We ran HSE06 on Ir on Ga's site in zinc-blende GaAs (F-43m) (charge 0, spin 1, about Cs symmetry, nucleus: Ir with 4 As at 2.38 to 2.41 Å, part of the defect and with the most spin) (remark: transition-metal guests' couplings missed their lab check; the ground state is unsure; much of the isotropic part may be the PAW potential's error; the PAW potential made test molecules' isotropic parts too large; the orbital term is left out, and may be large; the isotropic part lacks core polarization; in a test radical the isotropic part was over 25% off the all-electron value) and found that its ¹⁹³Ir A-tensor principal component of least magnitude is -22.0 MHz, its intermediate-magnitude principal value of the ¹⁹³Ir hyperfine tensor is -28.7 MHz and its iridium-193 hyperfine tensor eigenvalue with the largest absolute value is -58.2 MHz.

We ran DD-r2SCAN on Y on Hf's site next to a vacancy of O in monoclinic HfO2 (P21/c) (on the O site with 3 Hf neighbours at a mean 2.08 Å, net spin 0 μB at charge +1 and 1 μB at charge 0, in a metastable form at charge 0) (remark: such values missed their lab check) and found that its vertical emission energy for radiative electron capture at charge state +1 is 0.89 eV and its E_opt (vertical), electron photoionization to the conduction band from charge 0 is 3.59 eV.

We ran r2SCAN on an O atom (bonded to 3 In and 1 Zn; 2.77 Å from the defect) at an O vacancy (charge +2; the missing O was bonded to 1 In and 2 Zn; nearest metals Zn at 2.0 Å, In at 2.2 Å, Zn at 2.4 Å, Ga at 2.7 Å and Ga at 2.7 Å) in glassy InGaZnO4 (remark: not checked against measurements; a learned potential made the glass; without the cell's charged background, about 0.2 eV higher per unit of positive charge; with the core hole its sign may differ) and found that its initial-state O 1s core-level binding energy shift relative to the O average in the defect-free film is -0.10 eV and its change in the atom's initial-state O 1s binding energy on introducing the defect is 0.22 eV.

When GaAlAs2 (P-4m2) at a substitutional Mg doping level of 1.4×10²¹/cm³ (12.5% of Ga positions) (alloy with chemical order, periodic uncharged dopants, r2SCAN-optimized lattice of the undoped material, site-symmetry group -42m) is calculated with r2SCAN (remark: not checked against measurements), the average Mg nearest-neighbor distance is 2.551 Å, the distance of Mg from the ideal lattice position is 0.00 Å and the mean radius R1 of the replaced atom's first coordination shell in the dopant-free host is 2.460 Å.